First-principles data

crystal, space group, method, remark, result
ordered In0.25Ga0.75Se0.75S0.25, P3m1, optB88-vdW, -, hole mass (harmonic mean over directions) 0.210 m_e
ordered AgGaTe0.5Se1.5, Fmm2, DFT (r2SCAN), without LO-TO splitting, top optical phonon 256 cm-1
Li3Mg3Ag2, Amm2, PET-OMat-S (machine-learned potential), -, energy of formation -0.17 eV/atom
NbV3O8, P2/m, DFT (PBEsol), -, volume 10.3 Å³/atom